DFT results

H-covered Si(001)-2×1, strained by +3.0% in its plane, reaction SiCl2(g) + H* → SiHCl2* (insertion in a surface bond) at a surface Si atom, in-plane supercell area 2.51 nm² / ωB97M-V//r2SCAN+rVV10 (remark: not checked against measurements) / E<sub>a</sub> from the adsorbed state 0.89 eV / E<sub>TS</sub> − E(separated reactants) 0.25 eV / activation energy of the reverse reaction 2.10 eV / energetic span δE, max(E<sub>j</sub> − E<sub>i</sub>) with state j after state i 0.89 eV
otherwise H-covered Si(110), reaction Ge2H6(g) → GeH3* + GeH3* (dissociative adsorption; GeH3 goes to the Si atom and GeH3 to the Ge atom) at two bonded surface atoms (bare Si and bare Ge), 1.25 nm² cell / rev-vdW-DF2//r2SCAN+rVV10 (remark: r2SCAN+rVV10 missed its lab check on barriers) / E<sub>a</sub> from the adsorbed state 0.51 eV / E<sub>TS</sub> − E(separated reactants) 0.04 eV / energetic span δE, max(E<sub>j</sub> − E<sub>i</sub>) with state j after state i 0.51 eV
Cu<sub>2</sub>O(100) with 5.6×10¹⁴ cm⁻² bridging OH (copper native oxide model), reaction aniline → NHPh* + H* (by N-H scission), in-plane cell area 1.43 nm² / rev-vdW-DF2//r2SCAN+rVV10 (remark: r2SCAN+rVV10 missed its lab check on barriers) / activation barrier relative to the adsorbed state 0.74 eV / energy of the transition state with respect to the separated reactants -0.02 eV
methylated amorphous SiO2 (a model of SiOCH), with 2.8 Si-CH3 and 1.4 OH per nm², reaction AlH3(NMe3) → AlH3* + NMe3 (AlH3(NMe3) = trihydrido(trimethylamine)aluminium), 1.45 nm² cell / rev-vdW-DF2//r2SCAN+rVV10 (remark: r2SCAN+rVV10 missed its lab check on barriers; one patch of a glass that a learned potential made; the saddle may be that of another motion; the slab may have a lower form) / activation barrier relative to the adsorbed state 0.85 eV / energy of the transition state with respect to the separated reactants 0.10 eV
otherwise clean GaAs(001)-β2(2×4) surface, reaction CH3* + H* → CH4(g) (recombinative desorption) at a threefold atom at the trench's edge and the dimer atom that it bears (Ga-CH3 and As-H), in-plane supercell area 2.55 nm² / ωB97M-V//r2SCAN+rVV10 (remark: r2SCAN+rVV10 missed its lab check on barriers; a higher saddle may lie on the way; the surface rearranged as it relaxed) / activation energy 2.08 eV / reverse barrier from the adsorbed products 2.18 eV
F/TiN(111) (1 ML, adsorbed at the next-layer N sites), reaction Ru(tmm)(CO)3 → Ru(tmm)(CO)2* + CO (Ru(tmm)(CO)3 = tricarbonyl(trimethylenemethane)ruthenium), in-plane cell area 0.93 nm² / RPBE//r2SCAN+rVV10 (remark: r2SCAN+rVV10 missed its lab check on barriers; a higher saddle may lie on the way) / activation barrier relative to the adsorbed state 2.01 eV / energy of the transition state with respect to the separated reactants 2.29 eV
(0001) surface of β-Si<sub>3</sub>N<sub>4</sub> covered by 6.0 NH<sub>2</sub> and 6.0 NH per nm², reaction N-SiH2Cl* + N2H4 → N-SiH2(NHNH2)* + HCl (co-reactant's ligand exchange; following N-H* + SiH2Cl2 → N-SiH2Cl* + HCl; the grafted Si is bonded to one NH of the surface), in-plane supercell area 1.50 nm² / RPBE//r2SCAN+rVV10 (remark: r2SCAN+rVV10 missed its lab check on barriers) / E<sub>a</sub> from the adsorbed state 0.56 eV / E<sub>TS</sub> − E(separated reactants) 0.72 eV
W (110), bare, reaction thiophene → C4H3S* + H* (by C-H scission), in-plane cell area 1.13 nm² / r2SCAN+rVV10 (remark: this method missed its lab check on barriers) / activation barrier relative to the adsorbed state 0.83 eV / energy of the transition state with respect to the separated reactants -2.24 eV
Ge(100)-(2×1), with one H on each dimer atom, etch step (*Ge)2(*GeH)GeF + HCl(g) → (*Ge)2GeClF + *GeH2 (HCl breaking the Ge-Ge dimer bond), 1.28 nm² cell / HSE06-D3(BJ)//r2SCAN+rVV10 with a ωB97M-V cluster correction (remark: r2SCAN+rVV10 missed its lab check on barriers) / E<sub>a</sub> (from the adsorbed state) 1.69 eV / energy of the transition state with respect to the infinitely separated reactants 1.35 eV / reverse barrier height 2.16 eV
hydroxylated monoclinic HfO<sub>2</sub>(001) with 7.6 bridging OH/nm², reaction O-Hf(C5H5)(NMe2)2* + H2O → O-Hf(C5H5)(NMe2)(OH)* + HNMe2 (co-reactant's ligand exchange; following O-H* + HfCp(NMe2)3 → O-Hf(C5H5)(NMe2)2* + HNMe2; the grafted Hf is bonded to two O and one OH of the surface), in-plane supercell area 1.06 nm² / HSE06-D3(BJ)//r2SCAN+rVV10 (remark: r2SCAN+rVV10 missed its lab check on barriers; a higher saddle may lie on the way; the barrier may be largely the molecule's release from another site) / E<sub>a</sub> from the adsorbed state 0.86 eV / E<sub>TS</sub> − E(separated reactants) 0.00 eV / reverse barrier from the adsorbed products 1.20 eV / overall kinetic barrier for reaction and desorption (largest cumulative climb between any state and a later one) 0.86 eV
H-covered 4H-SiC(000-1) with bilayer steps, reaction CH4(g) + H* → CH3* + H2(g) (exchange with a surface group; the two bonds swap partners) at a surface Si atom at a step's edge, 2.62 nm² cell / HSE06-D3(BJ)//r2SCAN+rVV10 (remark: not checked against measurements) / E<sub>a</sub> from the adsorbed state 3.59 eV / E<sub>TS</sub> − E(separated reactants) 3.40 eV / reverse barrier from the adsorbed products 3.09 eV / overall kinetic barrier for reaction and desorption (largest cumulative climb between any state and a later one) 3.59 eV
otherwise H-covered InN(0001), reaction H2(g) + CH3* → H* + CH4(g) (exchange with a surface group; the molecule's H atom bonds to the surface group's C atom, and the rest of the molecule stays on the surface) at a surface In atom, H on three top atoms in four, a neighbouring In bears H, 1.30 nm² cell / HSE06-D3(BJ)//r2SCAN+rVV10 (remark: not checked against measurements) / E<sub>a</sub> from the adsorbed state 0.95 eV / E<sub>TS</sub> − E(separated reactants) 0.75 eV / reverse barrier from the adsorbed products 1.39 eV / overall kinetic barrier for reaction and desorption (largest cumulative climb between any state and a later one) 0.95 eV
bare Mo(110) facet, reaction Br* + H* → HBr (ligand's removal by adsorbed hydrogen; following HBr → Br* + H*), in-plane supercell area 1.12 nm² / rev-vdW-DF2//r2SCAN+rVV10 (remark: not checked against measurements; no saddle was found) / activation energy 3.06 eV
fluorinated β-phase Ga<sub>2</sub>O<sub>3</sub>(010) with 11.6 F per square nanometre, ligand transfer F* + HI → I* + HF, which hands I to a top Ga atom (originally bonded to 3 F and 2 O), 1.37 nm² slab cell / r2SCAN+rVV10 (remark: this method missed its lab check on barriers; a higher saddle may lie on the way; the saddle covers only a later part of the step; the saddle may be that of another motion; the surface is metastable, as it has a lower form) / activation barrier from the start of the path 0.12 eV / E<sub>TS</sub> − E<sub>separated</sub> reactants -0.83 eV
glassy AlF<sub>3</sub>, ligand transfer F* + SiCl4 → Cl* + SiFCl3, which hands Cl to a top Al atom (originally bonded to 5 F), 1.39 nm² slab cell / HSE06-D3(BJ)//r2SCAN+rVV10 (remark: r2SCAN+rVV10 missed its lab check on barriers; a higher saddle may lie on the way; one site of one small amorphous model; the barrier may be largely the molecule's release from another site) / E<sub>a</sub> from the adsorbed state 1.15 eV / E<sub>TS</sub> − E<sub>separated</sub> reactants 0.41 eV / reverse barrier from the adsorbed products 1.12 eV / overall barrier height with desorption, max(E<sub>j</sub> − E<sub>i</sub>) for state j after state i 1.15 eV
hydroxylated monoclinic ZrO2(-111), with 4.5 bridging OH per nm², reaction hexyne → C6H10* (in which its C bonds to the surface's O; hexyne = 3-hexyne), 1.33 nm² cell / ωB97M-V//r2SCAN+rVV10 (remark: r2SCAN+rVV10 missed its lab check on barriers) / activation barrier relative to the adsorbed state 1.46 eV / energy of the transition state with respect to the separated reactants 0.60 eV